Calculated properties

[r2SCAN+rVV10] adsorbed Nb cluster of size n = 6 on Ir(111), minimum-energy piled-up or vertical arrangement (remark: the program warned about an electronic state): r_min(Nb-Nb) within the cluster = 2.60 Å, shortest interatomic distance to Ir in the surface = 2.42 Å, total Bader charge of the cluster = 3.82 e, net Hirshfeld spin moment of the cluster = 0.2 μ_B, metal–support adhesion energy of the whole cluster, with the free cluster held in its adsorbed shape (positive if bound) = 22.98 eV
[r2SCAN+rVV10] supported Nb_3 cluster on bare TaC(100), most favorable lying-down configuration: r_min(Nb-Nb) within the cluster = 2.52 Å, shortest interatomic distance to C in the surface = 2.05 Å, total Bader charge of the cluster = 1.01 e, net Hirshfeld spin moment of the cluster = 1.4 μ_B, metal–support adhesion energy of the whole cluster, with the free cluster held in its adsorbed shape (positive if bound) = 10.51 eV